Relaxed structures from a DFT study of interstitial O near the interface of amorphous Al2O3 on amorphous SiO2

They can include metastable forms and reference structures, such as a clean host or a free molecule. Learned potentials proposed many of the starting structures, and made any amorphous part.

A periodic cell (Al52O149Si35), relaxed in r2SCAN:
236
Lattice="11 0 0 0 11 0 0 0 24.3453" pbc="T T T"
Al 2.36 8.443 0.043
Al 5.346 1.02 0.09
Al 2.463 2.898 0.144
O 2.849 6.349 0.226
O 0.996 1.949 0.333
Si 7.115 7.449 0.254
O 4.161 8.75 0.297
Si 8.872 5.186 0.425
O 4.056 2.167 0.484
Al 5.96 4.842 0.587
O 2.341 10.326 0.587
Al 0.817 0.219 0.753
Al 10.479 2.822 0.829
O 7.615 4.377 1.133
O 9.416 1.539 1.173
O 6.045 6.571 1.171
Al 9.843 7.773 1.248
O 8.088 8.332 1.253
Al 3.809 10.045 1.585
O 5.133 0.206 1.7
O 9.503 6.058 1.673
O 1.87 8.039 1.704
O 2.604 3.67 1.77
Al 2.359 6.353 1.948
O 5.402 4.126 2.076
Al 4.151 2.947 2.165
O 10.895 3.544 2.392
O 0.596 10.884 2.51
Al 8.491 1.285 2.572
O 10.514 8.546 2.61
Al 7.401 9.113 2.831
O 7.48 10.854 2.779
O 1.166 5.544 2.936
Al 5.417 6.8 2.915
O 5.788 8.486 2.945
Al 1.249 9.219 2.884
Al 7.109 4.129 2.996
Al 10.298 5.15 2.993
O 7.064 2.29 3.086
Al 5.911 0.873 3.24
Al 1.495 3.693 3.197
O 3.67 6.46 3.188
O 3.061 9.909 3.169
O 4.397 1.992 3.617
O 8.739 4.39 3.692
Al 0.303 0.893 3.924
O 1.638 2.011 3.911
O 6.352 5.633 3.92
O 9.583 1.378 3.971
O 8.377 8.405 4.086
O 10.157 6.279 4.323
Al 10.19 8.009 4.336
O 2.752 4.086 4.428
O 0.975 8.569 4.519
Al 3.858 10.303 4.68
O 5.543 10.85 4.669
Al 3.027 5.769 4.78
Al 3.149 2.355 4.987
Al 9.125 5.209 5.35
Al 9.396 2.407 5.404
O 10.857 3.365 5.394
O 0.24 10.915 5.453
O 2.991 0.549 5.602
O 3.556 8.82 5.614
O 4.404 5.723 5.817
Al 6.216 5.961 5.756
Al 7.88 8.238 5.799
O 7.994 6.411 6
Al 1.87 8.347 5.973
O 8.369 3.676 6.07
O 1.993 6.605 6.116
O 7.971 10.066 6.101
Al 6.497 0.057 6.213
O 6.097 7.752 6.158
O 9.833 8.365 6.18
Al 9.688 10.459 6.435
Al 1.589 0.172 6.585
O 6.552 1.696 6.598
O 9.494 1.268 6.733
O 3.531 2.98 6.68
O 10.297 5.511 6.727
Al 4.722 8.545 6.895
Al 10.985 3.959 7.016
O 6.1 4.624 7.027
Al 7.106 3.192 7.16
O 5.595 10.021 7.25
Al 4.34 4.571 7.267
O 1.681 9.535 7.349
Al 9.82 6.947 7.609
O 1.266 1.485 7.693
O 1.557 4.261 7.667
Al 1.849 5.972 7.836
Al 2.52 2.832 8.243
O 10.121 10.51 8.176
Al 10.506 1.345 8.327
O 3.552 5.908 8.333
O 10.133 3.144 8.369
O 0.477 7.01 8.437
O 8.751 8.152 8.506
O 3.988 8.781 8.525
O 8.711 5.725 8.739
O 7.359 3.323 8.96
O 4.252 3.641 8.969
Al 2.419 9.413 9.014
Al 5.704 9.646 8.992
Al 8.93 9.744 9.219
Al 8.982 4.079 9.338
O 7.318 10.428 9.313
Al 7.729 7.026 9.389
O 6.211 7.954 9.618
O 5.049 0.162 9.696
Al 5.826 3.684 9.832
O 1.92 2.771 9.929
O 2.417 10.893 9.956
Al 3.712 5.374 10.134
O 10.831 1.076 10.167
O 1.755 5.487 10.155
Al 0.691 6.915 10.213
O 1.895 8.245 10.317
O 5.608 5.325 10.393
Al 6.663 0.691 10.499
Al 1.578 1.282 10.801
O 9.525 9.913 10.823
O 8.288 1.272 10.906
O 9.772 4.19 10.892
O 5.909 2.45 11.109
O 7.775 6.762 11.118
O 3.999 6.905 11.14
O 10.316 7.28 11.126
Al 4.021 10.866 11.089
Si 9.646 0.461 11.193
Al 5.86 7.002 11.225
Al 1.502 4.002 11.272
Si 2.925 8.021 11.641
O 3.306 4.195 11.686
O 3.682 9.368 11.88
O 5.808 10.953 11.922
O 3.1 1.047 12.025
Si 9.063 7.115 12.1
O 0.935 2.412 12.183
O 7.583 4.029 12.25
Si 9.166 4.339 12.39
Si 6.423 3.008 12.604
O 0.889 5.013 12.6
O 10.169 0.674 12.708
O 1.993 7.423 12.8
O 6.047 7.794 12.792
O 9.26 5.812 13.033
O 8.622 8.343 13.043
Si 10.778 2.058 13.306
O 5.293 3.909 13.334
Si 3.685 4.063 13.285
O 9.732 3.254 13.415
Si 6.085 0.281 13.484
O 6.843 1.73 13.508
Si 1.619 6.027 13.59
Si 3.233 1.136 13.662
Si 7.149 8.47 13.748
O 3.098 2.714 13.998
O 3.044 5.336 14.06
O 6.903 10.058 14.096
O 4.638 0.524 14.163
O 2.096 0.207 14.327
O 0.175 1.786 14.841
O 0.663 6.449 14.813
O 7.269 7.773 15.207
Si 1.064 0.619 15.506
O 0.201 10.388 16.049
Si 10.962 6.538 16.252
O 9.69 5.556 16.474
O 10.408 8.031 16.571
O 1.916 1.209 16.723
Si 7.066 8.094 16.767
O 5.155 6.531 17.15
O 7.324 9.676 17.094
O 5.469 7.991 17.158
O 1.057 6.1 17.342
Si 10.748 9.441 17.282
O 8.249 1.367 17.566
O 7.786 6.938 17.637
O 1.362 3.518 17.75
Si 8.767 5.662 17.811
O 3.036 7.874 17.879
O 8.099 4.172 17.978
Si 8.087 10.78 18.03
Si 1.751 2.005 18.098
O 9.557 10.133 18.115
Si 1.653 4.993 18.331
Si 4.032 6.68 18.336
O 3.243 5.268 18.433
O 0.846 9.193 18.422
Si 8.007 2.663 18.573
O 3.163 1.924 18.887
Si 2.333 8.894 18.898
O 3.126 10.288 18.969
O 0.659 1.261 19.067
O 9.644 6.083 19.118
O 6.513 2.382 19.169
O 7.289 10.881 19.453
Si 3.368 0.621 19.836
O 9.055 2.52 19.822
O 0.953 5.085 19.782
O 4.612 7.025 19.824
Si 6.37 1.062 20.116
O 4.867 0.57 20.335
Si 10.573 5.68 20.385
O 2.353 8.171 20.351
Si 0.721 1.145 20.701
O 2.267 0.745 21.049
Si 3.645 7.486 21.053
Si 9.708 3.043 21.221
O 9.685 4.637 21.241
O 0.267 2.58 21.295
O 10.678 0.119 21.357
O 0.01 6.775 21.452
O 6.798 1.481 21.586
O 3.279 6.219 21.966
O 4.388 8.597 21.968
O 9.866 8.869 22.187
O 8.937 2.492 22.529
Si 9.947 10.408 22.628
Si 0.025 7.832 22.654
Si 7.768 1.419 22.855
O 1.518 8.393 22.909
O 8.448 10.955 22.888
O 2.448 4.071 23.266
Si 3.38 5.371 23.329
Si 5.053 9.174 23.295
O 5.125 10.752 23.303
O 6.466 8.407 23.519
O 4.921 4.928 23.602
O 8.003 6.275 23.882
O 10.75 10.463 24.013
O 6.864 1.778 24.145
O 10.566 7.325 24.12
O 9.976 4.207 24.231

A periodic cell (Al52O149Si35), relaxed in r2SCAN:
236
Lattice="11 0 0 0 11 0 0 0 24.3453" pbc="T T T"
Al 2.385 8.474 0.03
Al 5.385 1.034 0.117
Al 2.503 2.93 0.106
O 2.884 6.377 0.19
Si 7.127 7.46 0.233
O 1.036 1.983 0.323
O 4.184 8.775 0.303
Si 8.891 5.202 0.413
O 4.098 2.2 0.465
Al 5.982 4.86 0.576
O 2.357 10.348 0.578
Al 0.832 0.249 0.73
Al 10.513 2.842 0.817
O 7.636 4.382 1.111
O 9.472 1.538 1.162
O 6.07 6.583 1.165
Al 9.851 7.793 1.224
O 8.095 8.357 1.225
Al 3.813 10.062 1.587
O 5.125 0.226 1.716
O 2.63 3.704 1.738
O 9.511 6.084 1.658
O 1.877 8.05 1.681
Al 2.377 6.365 1.915
O 5.421 4.145 2.063
Al 4.168 2.969 2.154
O 10.903 3.562 2.385
Al 8.493 1.292 2.533
O 0.596 10.893 2.484
O 10.513 8.559 2.593
Al 7.404 9.122 2.812
O 7.481 10.863 2.762
O 1.176 5.563 2.904
Al 5.427 6.808 2.909
O 5.792 8.495 2.932
Al 1.248 9.229 2.866
Al 7.116 4.135 2.983
Al 10.31 5.171 2.974
O 7.071 2.299 3.071
Al 5.914 0.886 3.244
Al 1.511 3.705 3.158
O 3.679 6.466 3.169
O 3.055 9.91 3.162
O 4.405 2.016 3.611
O 8.744 4.409 3.665
Al 0.294 0.906 3.902
O 9.569 1.374 3.946
O 1.641 2.018 3.865
O 6.352 5.634 3.919
O 8.373 8.394 4.063
O 10.162 6.28 4.319
Al 10.188 8.011 4.317
O 2.747 4.094 4.403
O 0.97 8.571 4.499
Al 3.849 10.297 4.675
O 5.532 10.851 4.661
Al 3.02 5.776 4.759
Al 3.131 2.355 4.963
Al 9.109 5.196 5.324
Al 9.375 2.365 5.403
O 10.85 3.289 5.407
O 0.217 10.916 5.431
O 2.969 0.545 5.58
O 3.542 8.808 5.597
O 4.383 5.727 5.818
Al 6.2 5.948 5.753
Al 7.863 8.224 5.771
O 8.342 3.653 6.034
O 7.99 6.4 6.009
Al 1.855 8.339 5.956
O 1.968 6.596 6.095
O 6.081 7.743 6.112
O 7.949 10.043 6.091
Al 6.479 0.037 6.209
O 9.822 8.358 6.16
Al 9.671 10.427 6.428
Al 1.567 0.163 6.563
O 6.529 1.675 6.6
O 9.454 1.229 6.734
O 3.49 2.97 6.653
O 10.281 5.468 6.7
Al 4.705 8.514 6.876
Al 10.95 3.911 7.014
O 6.071 4.6 7.013
Al 7.088 3.175 7.145
O 5.568 9.998 7.237
Al 4.304 4.544 7.251
O 1.654 9.524 7.326
Al 9.796 6.912 7.57
O 1.235 1.457 7.688
O 1.515 4.229 7.665
Al 1.797 5.943 7.801
Al 2.486 2.803 8.237
O 10.099 10.478 8.175
Al 10.479 1.307 8.33
O 3.488 5.846 8.328
O 10.094 3.101 8.366
O 0.432 6.971 8.418
O 8.77 8.117 8.504
O 3.949 8.747 8.502
O 8.712 5.681 8.734
O 4.201 3.569 8.944
O 7.326 3.298 8.95
Al 2.381 9.392 8.996
Al 5.682 9.593 8.968
Al 8.923 9.705 9.227
Al 8.953 4.035 9.341
O 7.293 10.35 9.337
Al 7.757 6.99 9.378
O 6.186 7.846 9.45
O 5.024 0.072 9.725
Al 5.774 3.616 9.809
O 1.865 2.737 9.923
O 2.388 10.874 9.938
Al 3.613 5.301 10.121
O 10.79 1.035 10.177
O 1.662 5.446 10.17
Al 0.602 6.881 10.203
O 1.81 8.216 10.275
O 5.52 5.255 10.358
Al 6.628 0.608 10.531
Al 1.546 1.245 10.802
O 9.508 9.862 10.839
O 8.248 1.204 10.933
O 9.759 4.141 10.89
Al 5.757 6.949 11.022
O 5.864 2.382 11.087
O 7.69 6.73 11.118
O 3.905 6.867 11.06
O 10.22 7.231 11.136
Al 3.978 10.812 11.113
Si 9.618 0.411 11.214
Al 1.417 3.958 11.27
Si 2.838 7.977 11.598
O 3.24 4.149 11.667
O 3.516 9.349 11.891
O 3.057 1.002 12.044
O 5.755 10.919 11.966
Si 8.968 7.069 12.128
O 0.891 2.364 12.184
O 7.544 3.961 12.189
O 5.884 8.216 12.266
Si 9.121 4.281 12.378
Si 6.382 2.952 12.578
O 0.825 4.931 12.632
O 10.145 0.623 12.731
O 1.911 7.344 12.741
O 9.18 5.75 13.033
O 8.569 8.262 13.147
Si 10.743 2.019 13.316
O 5.256 3.871 13.289
Si 3.649 4.021 13.258
O 9.666 3.19 13.405
Si 6.048 0.236 13.524
O 6.796 1.695 13.515
Si 1.58 5.968 13.574
O 6.02 7.482 13.56
Si 3.196 1.096 13.682
O 3.075 2.681 13.995
O 3.022 5.304 14.03
Si 7.245 8.462 14.075
O 4.597 0.475 14.197
O 6.892 10.055 14.203
O 2.057 0.199 14.386
O 0.666 6.41 14.815
O 0.152 1.805 14.857
Si 1.044 0.665 15.565
O 7.488 7.91 15.57
O 0.147 10.475 16.145
Si 0.017 6.542 16.271
O 9.773 5.528 16.514
O 10.457 8.038 16.533
O 1.926 1.29 16.747
Si 6.982 7.881 17.098
O 5.494 7.239 17.238
Si 10.725 9.427 17.301
O 1.165 6.215 17.35
O 7.047 9.444 17.625
O 8.208 1.193 17.712
O 1.661 3.664 17.725
O 3.185 8.122 17.803
Si 8.905 5.539 17.889
O 7.862 6.771 17.881
O 8.261 4.031 18.018
Si 1.888 2.126 18.11
O 9.468 9.963 18.146
O 3.495 5.55 18.229
Si 4.265 6.993 18.241
Si 1.915 5.155 18.29
Si 8.008 10.624 18.264
O 0.848 9.21 18.424
Si 8.075 2.55 18.665
O 3.294 1.978 18.904
Si 2.351 8.975 18.88
O 3.082 10.391 19.015
O 0.757 1.466 19.101
O 9.882 5.964 19.108
O 6.576 2.366 19.284
O 1.256 5.175 19.783
O 4.724 7.219 19.799
O 7.393 10.888 19.757
Si 3.428 0.689 19.882
O 9.121 2.448 19.924
Si 6.41 1.086 20.28
O 2.386 8.167 20.287
O 4.914 0.546 20.396
Si 10.813 5.645 20.387
Si 0.792 1.203 20.719
Si 3.695 7.55 21.02
O 2.338 0.843 21.094
O 9.882 4.626 21.235
O 10.754 0.099 21.252
Si 9.772 3.042 21.296
O 0.314 2.557 21.449
O 0.127 6.777 21.456
O 6.732 1.597 21.752
O 3.377 6.254 21.916
O 4.359 8.677 21.974
O 9.917 8.882 22.137
Si 10.007 10.432 22.543
O 8.936 2.57 22.597
Si 0.074 7.856 22.634
O 8.512 0.005 22.797
Si 7.81 1.452 22.932
O 1.56 8.431 22.89
O 2.498 4.106 23.226
Si 3.43 5.408 23.289
Si 5.067 9.202 23.298
O 5.173 10.775 23.324
O 6.466 8.398 23.487
O 4.965 4.953 23.579
O 8.025 6.289 23.866
O 10.803 10.525 23.929
O 10.592 7.368 24.1
O 10.02 4.242 24.235
O 6.957 1.718 24.278

A periodic cell (Al52O149Si35, charge -2), relaxed in r2SCAN:
236
Lattice="11 0 0 0 11 0 0 0 24.3453" pbc="T T T"
Al 2.378 8.282 0.116
Al 5.335 0.888 0.182
Al 2.479 2.821 0.195
O 2.846 6.218 0.234
Si 7.108 7.286 0.32
O 1.047 1.837 0.441
O 4.194 8.558 0.378
Si 8.88 5.012 0.472
O 4.042 2.047 0.557
Al 5.967 4.683 0.621
O 2.424 10.142 0.683
Al 0.935 0.082 0.82
Al 10.492 2.664 0.908
O 9.386 1.413 1.212
O 7.622 4.226 1.189
O 6.022 6.407 1.202
Al 9.813 7.633 1.319
O 8.052 8.156 1.349
O 9.568 5.891 1.683
O 1.798 7.824 1.732
Al 3.886 9.803 1.733
O 5.138 0.046 1.757
O 2.593 3.618 1.812
Al 2.339 6.138 1.992
O 5.397 3.981 2.104
Al 4.12 2.844 2.245
O 10.875 3.415 2.443
O 0.614 10.672 2.535
Al 8.482 1.137 2.629
O 10.461 8.389 2.698
O 7.491 10.693 2.837
O 5.721 8.339 2.927
O 1.151 5.387 3.043
Al 5.377 6.635 2.952
Al 1.241 8.998 2.968
Al 7.359 8.951 2.959
O 7.044 2.137 3.097
Al 7.098 3.98 3.062
Al 10.271 4.999 3.089
O 3.643 6.269 3.222
Al 5.892 0.722 3.307
Al 1.452 3.527 3.283
O 3.07 9.617 3.271
O 4.386 1.828 3.639
O 8.718 4.224 3.766
O 1.611 1.806 3.882
O 6.345 5.5 3.927
Al 0.3 0.661 3.964
O 9.614 1.241 3.994
O 8.296 8.228 4.226
O 10.111 6.13 4.395
Al 10.13 7.858 4.448
O 2.741 3.856 4.468
O 0.937 8.391 4.595
O 5.508 10.594 4.623
Al 2.948 5.568 4.845
Al 3.869 9.958 4.836
Al 3.109 2.062 4.971
Al 9.466 2.272 5.441
O 10.901 3.299 5.393
Al 9.118 5.056 5.473
O 0.219 10.741 5.5
O 2.933 0.279 5.579
O 4.4 5.38 5.775
Al 6.209 5.774 5.797
O 3.508 8.522 5.783
O 7.947 6.224 6.025
Al 7.839 8.043 6.025
O 1.927 6.388 6.128
Al 1.796 8.134 6.082
O 8.474 3.488 6.199
O 7.96 9.887 6.17
Al 6.464 10.816 6.167
O 6.619 1.491 6.283
O 9.848 8.231 6.265
O 6.032 7.493 6.392
Al 9.678 10.286 6.505
O 3.557 2.597 6.649
Al 1.573 10.99 6.661
O 9.522 1.125 6.763
O 6.207 4.274 6.849
O 10.263 5.425 6.84
Al 0.036 3.898 7.039
Al 4.495 4.073 6.984
O 5.445 9.821 7.117
Al 7.159 2.837 7.183
Al 4.552 8.139 7.231
O 1.59 9.368 7.443
O 1.641 4.215 7.598
O 1.243 1.362 7.701
Al 9.869 6.864 7.808
Al 2.005 5.934 7.997
O 3.747 6.632 8.052
Al 2.569 2.824 8.245
O 10.042 10.363 8.251
Al 10.492 1.234 8.355
O 10.159 3.059 8.412
O 8.492 8.04 8.396
O 0.542 6.916 8.566
O 4.055 4.003 8.677
O 3.906 9.06 8.709
O 8.791 5.713 8.89
Al 5.547 9.895 8.867
O 6.927 2.629 8.962
O 7.222 10.658 9.02
Al 2.27 9.321 9.178
Al 8.681 9.658 9.157
Al 7.436 6.851 9.368
Al 4.192 5.665 9.549
O 4.959 0.452 9.583
Al 9.632 4.319 9.567
O 6.102 5.526 9.587
O 6.177 8.288 9.59
O 2.356 5.539 9.825
O 2.027 2.666 9.915
Al 6.662 1.041 10.094
Al 6.716 3.946 10.131
O 2.305 10.825 10.09
O 10.746 0.99 10.192
O 0.075 4.774 10.336
Al 0.696 6.577 10.451
O 1.961 8.085 10.519
O 9.139 9.924 10.811
Al 1.506 1.273 10.863
O 8.195 1.371 10.91
O 8.408 4.13 10.893
Al 1.694 4.177 10.957
O 10.278 7.507 10.993
Al 4.041 10.951 11.025
O 4.344 6.804 11.09
O 7.643 7.114 11.149
Si 9.469 0.446 11.164
Al 5.855 7.869 11.298
O 5.886 3.176 11.443
O 4.158 9.223 11.486
Si 3.201 7.918 11.591
O 5.791 0.306 11.795
O 3.109 3.971 11.985
Si 9.063 7.305 11.997
O 2.989 0.868 12.149
O 1.219 5.824 12.111
O 0.864 2.401 12.171
Si 8.75 4.437 12.507
O 10.019 0.656 12.68
O 9.362 5.883 12.745
Si 6.154 3.368 13.034
O 6.076 8.205 12.965
O 2.672 7.632 13.104
Si 10.666 2.058 13.194
O 9.665 3.309 13.165
O 8.716 8.366 13.192
O 7.335 4.434 13.254
Si 6.071 0.454 13.39
Si 3.357 3.929 13.544
Si 1.739 6.339 13.531
O 6.604 1.953 13.693
Si 3.163 0.971 13.771
O 4.941 4.042 13.842
Si 7.275 8.748 13.854
O 7.11 10.373 14.003
O 4.61 0.338 14.129
O 2.954 2.502 14.246
O 2.58 5.162 14.284
O 2.028 0.098 14.537
O 0.56 6.766 14.579
O 0.032 1.79 14.756
O 7.186 8.059 15.323
Si 0.915 0.699 15.547
Si 10.946 6.677 16.063
O 0.053 10.5 16.183
O 9.786 5.558 16.345
O 10.269 8.092 16.481
O 1.651 1.393 16.794
Si 6.888 7.971 16.885
O 1.144 6.355 17.099
O 5.411 7.391 17.231
Si 10.638 9.427 17.304
O 7.06 9.514 17.449
O 8.169 1.252 17.643
O 1.628 3.824 17.644
O 7.785 6.793 17.552
Si 8.862 5.606 17.692
O 8.245 4.083 17.924
O 3.224 8.4 17.963
Si 1.777 2.294 18.091
Si 1.831 5.343 18.133
O 3.401 5.751 18.14
O 9.432 10.02 18.191
Si 7.969 10.674 18.166
Si 4.219 7.156 18.266
O 0.731 9.038 18.421
Si 8.024 2.607 18.593
O 3.229 2.049 18.774
O 9.76 6.13 18.945
Si 2.201 9.036 19.032
O 0.695 1.818 19.23
O 6.532 2.403 19.242
O 2.593 10.555 19.319
O 1.134 5.407 19.614
O 7.295 10.889 19.633
O 4.678 7.193 19.842
Si 3.295 0.875 19.89
O 9.044 2.49 19.867
O 4.811 0.531 20.173
Si 6.317 1.071 20.169
Si 10.682 5.815 20.242
O 2.335 8.128 20.374
Si 0.777 1.455 20.826
O 9.772 4.739 21.03
Si 3.643 7.458 21.079
O 2.377 1.343 21.167
O 0.012 0.116 21.277
Si 9.55 3.186 21.254
O 10.958 6.879 21.394
O 6.572 1.404 21.696
O 0.016 2.61 21.655
O 3.336 6.127 21.944
O 4.335 8.531 22.067
O 9.917 9.011 22.145
O 8.473 2.929 22.431
Si 10.133 10.553 22.544
O 8.722 0.333 22.696
Si 10.974 7.881 22.661
Si 7.686 1.562 22.843
O 1.506 8.287 22.986
O 2.482 3.96 23.271
Si 3.409 5.27 23.327
Si 5.065 9.035 23.391
O 5.165 10.608 23.394
O 4.944 4.813 23.613
O 6.479 8.245 23.56
O 7.998 6.108 23.941
O 10.886 10.53 23.947
O 10.409 7.375 24.087
O 6.835 1.697 24.203
O 9.985 4.03 24.264

A periodic cell (Al52O149Si35, charge +1, net moment 1 μB), relaxed in r2SCAN:
236
Lattice="11 0 0 0 11 0 0 0 24.3453" pbc="T T T"
Al 2.121 8.916 0
Al 5.402 1.059 0.069
Al 2.452 2.828 0.089
O 0.903 2.003 0.216
O 3.952 8.956 0.229
Si 7.039 7.497 0.265
O 4.098 2.187 0.432
Si 8.79 5.245 0.416
O 3.014 6.089 0.38
Al 5.886 4.886 0.587
O 2.167 10.607 0.644
Al 10.467 2.902 0.79
Al 0.459 0.381 0.866
O 7.549 4.425 1.129
O 9.649 1.414 1.227
O 5.978 6.609 1.178
Al 9.82 7.81 1.198
O 8.058 8.373 1.229
O 1.815 8.144 1.58
Al 3.691 10.239 1.555
O 5.128 0.251 1.682
O 9.445 6.105 1.656
O 2.531 3.497 1.756
Al 2.346 6.472 1.915
Al 4.126 2.929 2.134
O 5.343 4.147 2.074
O 10.836 3.579 2.382
Al 8.528 1.281 2.562
O 10.496 8.536 2.588
O 0.498 10.901 2.6
O 1.142 5.574 2.835
Al 7.401 9.13 2.828
O 7.492 10.874 2.751
Al 10.286 5.205 2.946
Al 5.366 6.846 2.926
Al 1.21 9.255 2.87
O 7.09 2.314 3.014
Al 7.059 4.164 2.974
O 5.799 8.509 2.972
O 3.021 9.964 3.149
Al 5.921 0.899 3.222
Al 1.472 3.716 3.16
O 3.611 6.57 3.22
O 4.391 2.005 3.609
O 8.699 4.471 3.667
O 6.306 5.652 3.91
Al 0.27 0.923 4.002
O 9.546 1.404 4.007
O 1.589 2.053 3.954
O 8.383 8.423 4.082
O 10.168 6.286 4.322
Al 10.181 8.029 4.327
O 2.726 4.129 4.391
O 0.963 8.583 4.5
O 5.546 10.872 4.648
Al 3.852 10.337 4.657
Al 3.018 5.803 4.777
Al 3.131 2.39 4.976
Al 9.112 5.215 5.342
O 10.811 3.357 5.421
Al 9.356 2.387 5.463
O 0.224 10.925 5.501
O 2.983 0.575 5.593
O 3.551 8.852 5.592
Al 6.199 5.98 5.75
O 4.389 5.74 5.817
Al 7.868 8.247 5.791
O 7.979 6.421 5.974
Al 1.867 8.375 5.956
O 8.343 3.692 6.056
O 1.981 6.633 6.11
O 7.968 10.071 6.1
Al 6.497 0.07 6.196
O 6.088 7.769 6.157
O 9.83 8.367 6.183
Al 9.683 10.445 6.471
Al 1.599 0.189 6.601
O 6.565 1.717 6.557
O 3.513 3.012 6.665
O 10.281 5.518 6.717
O 9.467 1.256 6.782
Al 4.715 8.578 6.878
Al 10.97 3.966 7.037
O 6.089 4.645 7.026
Al 7.084 3.211 7.16
O 5.59 10.049 7.242
Al 4.33 4.589 7.265
O 1.687 9.545 7.346
Al 9.825 6.964 7.609
O 1.261 1.502 7.703
O 1.544 4.279 7.67
Al 1.847 5.991 7.823
Al 2.514 2.85 8.245
O 10.133 10.5 8.205
O 3.543 5.917 8.333
Al 10.505 1.345 8.352
O 10.121 3.148 8.382
O 0.474 7.011 8.437
O 8.758 8.155 8.516
O 3.992 8.794 8.515
O 8.711 5.725 8.733
O 7.345 3.328 8.958
O 4.242 3.643 8.963
Al 2.423 9.421 9.01
Al 5.709 9.655 8.984
Al 8.935 9.742 9.244
O 7.323 10.429 9.316
Al 8.969 4.082 9.351
Al 7.729 7.027 9.384
O 6.213 7.958 9.611
O 5.057 0.172 9.694
Al 5.812 3.683 9.835
O 1.913 2.781 9.931
O 2.422 10.902 9.952
Al 3.704 5.381 10.132
O 10.833 1.077 10.185
O 1.756 5.494 10.167
Al 0.692 6.92 10.212
O 1.896 8.253 10.311
O 5.603 5.326 10.389
Al 6.669 0.694 10.499
Al 1.583 1.288 10.804
O 8.291 1.285 10.905
O 9.768 4.198 10.901
O 9.515 9.92 10.853
O 5.912 2.454 11.115
O 7.775 6.766 11.117
O 3.999 6.913 11.13
O 10.319 7.289 11.128
Al 4.024 10.874 11.08
Si 9.643 0.47 11.21
Al 5.854 7.004 11.207
Al 1.505 4.005 11.275
Si 2.929 8.032 11.63
O 3.312 4.194 11.687
O 3.687 9.378 11.873
O 5.818 10.951 11.923
O 3.109 1.058 12.019
Si 9.064 7.118 12.097
O 0.94 2.414 12.192
O 7.589 4.034 12.269
Si 9.171 4.346 12.403
Si 6.43 3.008 12.609
O 0.9 5.013 12.609
O 10.158 0.69 12.727
O 2.006 7.43 12.796
O 6.033 7.8 12.779
O 9.264 5.823 13.04
O 8.617 8.343 13.049
Si 10.784 2.069 13.317
O 5.299 3.904 13.344
Si 3.694 4.057 13.282
O 9.748 3.272 13.435
Si 6.084 0.286 13.483
O 6.85 1.728 13.514
Si 1.647 6.031 13.577
Si 3.233 1.138 13.655
Si 7.135 8.482 13.718
O 3.098 2.715 14.002
O 3.069 5.341 14.058
O 6.891 10.055 14.109
O 4.637 0.524 14.164
O 2.095 0.198 14.307
O 0.709 6.457 14.813
O 0.187 1.786 14.852
O 7.225 7.758 15.186
Si 1.053 0.585 15.482
O 0.167 10.342 15.98
Si 0.016 6.491 16.248
O 9.761 5.485 16.459
O 10.427 7.97 16.588
O 1.898 1.105 16.739
Si 7.211 8.058 16.744
O 7.377 9.621 17.123
Si 10.787 9.405 17.241
O 1.113 6.032 17.334
O 5.584 7.872 17.262
O 5.288 6.521 17.361
O 8.319 1.314 17.567
O 7.877 6.878 17.596
O 1.363 3.423 17.762
Si 8.85 5.587 17.798
O 3.116 7.808 17.893
O 8.157 4.116 17.964
Si 1.761 1.906 18.112
O 9.614 10.07 18.125
Si 8.157 10.743 18.055
Si 1.668 4.898 18.319
O 0.941 9.188 18.324
O 3.275 5.162 18.41
Si 3.995 6.59 18.467
Si 8.072 2.612 18.572
O 3.189 1.847 18.875
Si 2.383 8.856 18.886
O 3.226 10.212 18.996
O 0.698 1.152 19.105
O 9.702 6.019 19.109
O 6.575 2.343 19.156
O 7.353 10.848 19.471
Si 3.432 0.567 19.845
O 9.115 2.466 19.822
O 1.006 5.027 19.78
O 4.573 6.933 19.931
Si 6.431 1.04 20.123
O 4.933 0.549 20.334
O 2.321 8.108 20.323
Si 10.623 5.616 20.384
Si 0.791 1.077 20.742
O 2.342 0.677 21.066
Si 3.585 7.483 21.134
Si 9.781 2.981 21.22
O 9.737 4.575 21.239
O 0.341 2.533 21.278
O 0.052 6.725 21.435
O 10.774 0.068 21.463
O 6.862 1.487 21.586
O 4.329 8.675 21.93
O 3.224 6.26 22.083
O 9.844 8.807 22.148
O 9.042 2.406 22.538
Si 0.012 7.784 22.627
Si 9.96 10.322 22.657
Si 7.829 1.378 22.851
O 1.48 8.435 22.855
O 8.472 10.9 22.886
O 2.505 3.993 23.202
O 5.124 10.831 23.25
Si 4.955 9.259 23.279
Si 3.425 5.297 23.369
O 5 4.88 23.497
O 6.33 8.453 23.572
O 7.936 6.34 23.875
O 10.56 7.285 24.093
O 10.708 10.287 24.095
O 6.977 1.729 24.175
O 9.863 4.237 24.211
